PBEsol run on Co2ZrSi2 (cobalt zirconium silicide) (I4/mmm), Zn_Co, 1 in 10 finished: substitution energy = 1.59 eV
PBEsol run on Sr2GeS4 (P21/m), Ca_Sr (site 2 of 2), 1 in 8 finished: substitution energy = 0.44 eV
r²SCAN run on intermetallic Mg3ZrIr4 (P4/mmm), Ru_Ir, 1 in 16 finished: substitution energy = 1.16 eV
PBEsol run on intermetallic Pt3In2 (P63/mmc), Ru_In (site 3 of 3), 1 in 16 finished: substitution energy = 3.04 eV